Simulation summary

[binary-encounter-Bethe (BEB) theory on G0W0 levels//ωB97X-D3(BJ)] gaseous BMe(NH2), name: amido(methyl)boron (remark: this method missed its lab check): maximum total ionisation cross section by electron impact = 8.20 Å²
[binary-encounter-Bethe (BEB) theory on G0W0 levels//ωB97X-D3(BJ)] gaseous MoCp(OMe)2, name: (cyclopentadienyl)dimethoxomolybdenum (remark: not checked against measurements): maximum total ionisation cross section by electron impact = 29.0 Å², incident electron energy at maximum ionization cross section = 74 eV
[binary-encounter-Bethe (BEB) theory on G0W0 levels//ωB97X-D3(BJ)] gaseous GaH, name: gallium monohydride (remark: this method missed its lab check): maximum total ionisation cross section by electron impact = 4.40 Å²
[binary-encounter-Bethe (BEB) theory on G0W0 levels//ωB97X-D3(BJ)] gaseous WCl5(SMe2), name: pentachloro(dimethyl sulfide)tungsten (remark: not checked against measurements): maximum total ionisation cross section by electron impact = 33.0 Å², incident electron energy at maximum ionization cross section = 68 eV
[binary-encounter-Bethe (BEB) theory on G0W0 levels//ωB97X-D3(BJ)] gaseous Sn(OH)(dmap), name: (1-dimethylamino-2-propoxo)(hydroxo)tin (remark: this method missed its lab check): maximum total ionisation cross section by electron impact = 24.9 Å²
[binary-encounter-Bethe (BEB) theory on G0W0 levels//ωB97X-D3(BJ)] gaseous AsH2(NHtBu), name: (tert-butylamino)arsine (remark: this method missed its lab check): maximum total ionisation cross section by electron impact = 19.2 Å²
[binary-encounter-Bethe (BEB) theory on G0W0 levels//ωB97X-D3(BJ)] gaseous SbH(NEtMe)2, name: bis(ethylmethylamido)hydridoantimony (remark: this method missed its lab check): maximum total ionisation cross section by electron impact = 28.5 Å²
[binary-encounter-Bethe (BEB) theory on G0W0 levels//ωB97X-D3(BJ)] gaseous NiMe, name: methylnickel (remark: not checked against measurements): maximum total ionisation cross section by electron impact = 7.79 Å², incident electron energy at maximum ionization cross section = 90 eV
[binary-encounter-Bethe (BEB) theory on Hartree-Fock orbitals with an ωB97M-V threshold] gaseous ScCp2(SH), name: bis(cyclopentadienyl)(sulfanyl)scandium (remark: not checked against measurements): maximum total ionisation cross section by electron impact = 28.7 Å², incident electron energy at maximum ionization cross section = 70 eV
[binary-encounter-Bethe (BEB) theory on G0W0 levels//ωB97X-D3(BJ)] gaseous CaH2, name: calcium dihydride (remark: this method missed its lab check): maximum total ionisation cross section by electron impact = 6.11 Å²
[binary-encounter-Bethe (BEB) theory on Hartree-Fock orbitals with an ωB97M-V threshold] gaseous Se(NH2)(OiPr), name: amido(isopropoxo)selenium (remark: this method missed its lab check): maximum total ionisation cross section by electron impact = 15.6 Å²
[binary-encounter-Bethe (BEB) theory on G0W0 levels//ωB97X-D3(BJ)] gaseous AlMe(OSiH3), name: methyl(siloxo)aluminium (remark: this method missed its lab check): maximum total ionisation cross section by electron impact = 12.4 Å²
[binary-encounter-Bethe (BEB) theory on Hartree-Fock orbitals with an ωB97M-V threshold] gaseous BMe2(NHMe), name: dimethyl(methylamino)borane (remark: this method missed its lab check): maximum total ionisation cross section by electron impact = 12.9 Å²
[binary-encounter-Bethe (BEB) theory on G0W0 levels//ωB97X-D3(BJ)] gaseous WF(NH2), name: amidofluorotungsten (remark: not checked against measurements; a ground state's spin is unsure): maximum total ionisation cross section by electron impact = 10.2 Å², incident electron energy at maximum ionization cross section = 72 eV
[binary-encounter-Bethe (BEB) theory on G0W0 levels//ωB97X-D3(BJ)] gaseous CHFCl2, name: dichlorofluoromethane (remark: this method missed its lab check): maximum total ionisation cross section by electron impact = 9.58 Å²
[binary-encounter-Bethe (BEB) theory on G0W0 levels//ωB97X-D3(BJ)] gaseous CaMe2, name: dimethylcalcium (remark: this method missed its lab check): maximum total ionisation cross section by electron impact = 12.1 Å²
[binary-encounter-Bethe (BEB) theory on G0W0 levels//ωB97X-D3(BJ)] gaseous Mg(NCO)2, name: bis(isocyanato)magnesium (remark: this method missed its lab check): maximum total ionisation cross section by electron impact = 11.7 Å²
[binary-encounter-Bethe (BEB) theory on G0W0 levels//ωB97X-D3(BJ)] gaseous BF(OH)2, name: fluorodihydroxyborane (remark: this method missed its lab check): maximum total ionisation cross section by electron impact = 6.40 Å²
[binary-encounter-Bethe (BEB) theory on G0W0 levels//ωB97X-D3(BJ)] gaseous HfCl3(acac), name: (acetylacetonato)trichlorohafnium (remark: not checked against measurements): maximum total ionisation cross section by electron impact = 29.4 Å², incident electron energy at maximum ionization cross section = 74 eV
[binary-encounter-Bethe (BEB) theory on G0W0 levels//ωB97X-D3(BJ)] gaseous AlMeCl2, name: dichloro(methyl)aluminium (remark: this method missed its lab check): maximum total ionisation cross section by electron impact = 12.7 Å²
[binary-encounter-Bethe (BEB) theory on G0W0 levels//ωB97X-D3(BJ)] gaseous Li(Me-amd), name: (N,N'-dimethylacetamidinato)lithium (remark: this method missed its lab check): maximum total ionisation cross section by electron impact = 18.8 Å²
[binary-encounter-Bethe (BEB) theory on G0W0 levels//ωB97X-D3(BJ)] gaseous GeMeF, name: fluoro(methyl)germanium (remark: this method missed its lab check): maximum total ionisation cross section by electron impact = 7.67 Å²
[binary-encounter-Bethe (BEB) theory on Hartree-Fock orbitals with an ωB97M-V threshold] gaseous PCl2(NHtBu), name: (tert-butylamino)dichlorophosphine (remark: this method missed its lab check): maximum total ionisation cross section by electron impact = 21.3 Å²
[binary-encounter-Bethe (BEB) theory on Hartree-Fock orbitals with an ωB97M-V threshold] gaseous Si(NEtMe)(OMe)3, name: (ethylmethylamino)trimethoxysilane (remark: this method missed its lab check): maximum total ionisation cross section by electron impact = 25.0 Å²